Calculated properties

| Formula | Case | Theory | Remark | 50 eV total electron ionisation (EI) cross-section [Å²] | 70 eV total electron ionisation (EI) cross-section [Å²] | 100 eV total electron ionisation (EI) cross-section [Å²] | 200 eV total electron ionisation (EI) cross-section [Å²] | 500 eV total electron ionisation (EI) cross-section [Å²] | 1000 eV total electron ionisation (EI) cross-section [Å²] |
|---|---|---|---|---|---|---|---|---|---|
| gaseous SiH2(NiPr2) | name: (diisopropylamido)dihydridosilicon | binary-encounter-Bethe (BEB) theory on G0W0 levels//ωB97X-D3(BJ) | not checked against measurements | 23.3 | 24.4 | 23.4 | 18.2 | 10.5 | 6.32 |
| gaseous CoCp(C2H4) | name: (cyclopentadienyl)(ethylene)cobalt | binary-encounter-Bethe (BEB) theory on G0W0 levels//ωB97X-D3(BJ) | not checked against measurements | 20.3 | 21.7 | 21.5 | 17.8 | 10.9 | 6.76 |
| gaseous GeH | name: germylidyne radical | binary-encounter-Bethe (BEB) theory on G0W0 levels//ωB97X-D3(BJ) | not checked against measurements | 5.05 | 4.78 | 4.24 | 2.95 | 1.57 | 0.911 |
| gaseous InH(OiPr) | name: hydrido(isopropoxo)indium | binary-encounter-Bethe (BEB) theory on G0W0 levels//ωB97X-D3(BJ) | not checked against measurements | 14.8 | 15.7 | 15.4 | 12.5 | 7.54 | 4.63 |